{"formula": "C₂Hf₂N₃Nb₃", "sg": "Imm2, no. 44", "xc": "LAK", "DOS near EF (about ±0.2 eV) [states/eV per atom]": 0.397}
{"formula": "Mo2RhNiAl4", "sg": "R-3m", "case": "at 12 GPa", "xc": "PBE", "DOS near EF (about ±0.2 eV) [states/eV per atom]": 1.035}
{"formula": "N₂SbV₆", "sg": "P312, no. 149", "xc": "LDA", "DOS near EF (about ±0.2 eV) [states/eV per atom]": 0.837}
{"formula": "Sc", "sg": "R3̄m, no. 166", "case": "under biaxial strain of +2% in the (0001) plane", "xc": "LDA", "DOS near EF (about ±0.2 eV) [states/eV per atom]": 1.743, "mean Fermi velocity ⟨vF⟩ [10⁵ m/s]": 2.241, "strain energy per atom [meV per atom]": 6.750, "mean in-plane normal stress in the tension-positive convention [GPa]": 2.304}
{"formula": "CHf₂N₃Ti₂", "sg": "R3̄m, no. 166", "case": "at the lattice parameters of Hf₂Zr₂CN₃", "xc": "r²SCAN", "DOS near EF (about ±0.2 eV) [states/eV per atom]": 0.350}
{"formula": "ordered Sn₀.₃Ge₀.₆Si₀.₁", "sg": "R3m, no. 160", "xc": "LDA", "DOS near EF (about ±0.2 eV) [states/eV per atom]": 0.040}
{"formula": "VNiSi", "sg": "F-43m", "xc": "LAK", "DOS near EF (about ±0.2 eV) [states/eV per atom]": 1.042, "mean Fermi velocity ⟨vF⟩ [10⁵ m/s]": 1.626, "DOS spin polarization near EF [%]": 98.92, "maximum spin magnetic moment on a single atom [μB]": 0.953}
{"formula": "NbS₂Se₂Sn", "sg": "Cm, no. 8", "case": "under +1.8% shear between [010] and [100]", "xc": "r2SCAN+D3(BJ)", "DOS near EF (about ±0.2 eV) [states/eV per atom]": 0.412, "strain energy per atom [meV per atom]": 0.555, "shear stress [GPa]": 0.419}